DFT results

monolayer ZrNCl on Nb2CS2 by r²SCAN+rVV10 with HSE06 band edges (remark: this method failed a lab check: a barrier's change between two contacts, against spectra) -> n-SBH 1.061 eV, p-SBH 1.82 eV
LuMg(100) deposited on GaAs(100) by r²SCAN+rVV10 with HSE06 band edges (remark: this method failed a lab check: a barrier's change between two metals on one substrate) -> n-SBH 0.41 eV, p-SBH 0.90 eV